Task: estimate the DFT-r2SCAN result for Co2Si3 (space group P-4c2).
Answer: largest local moment 0.51 Bohr magnetons, magnetization 0.19 T, unsigned degree of spin polarisation at EF 19 % and energy by which FM order is favored over the best competing order 10 meV per magnetic atom

Task: estimate the r2SCAN+rVV10 result for GeO2 (germanium dioxide) (space group #10).
Answer: magnetization M 0.00 Bohr magnetons per atom

In experiments on CaLa2S4 (Th3P4 type, I-43d), the band gap is 2.7 eV (powder).
Task: estimate the DFT-HSE06 result for CaLa2S4 (calcium lanthanum sulfide) (space group #122).
Answer: theoretical Eg (direct) 3.07 eV

Q: What does r2SCAN+rVV10 give for MgMoTeO6 (magnesium telluromolybdate) (space group #18)?
A: The density ρ is 4.91 g/cm3 and the atomization energy per atom is 5.10 eV per atom.